Compound  System  Functional  Lower bound on the transition state's imaginary frequency [cm-1]
α-cristobalite SiO2(101) surface with 4.9 single silanols/nm²  etch step (*O)3Si(SH) + HF(g) + H2O(g) → (*O)3SiF + H2O(g) + H2S(g) (HF replacing SH, with H2O as the proton's relay), simulation box with 1.63 nm² in-plane area  r2SCAN+rVV10  223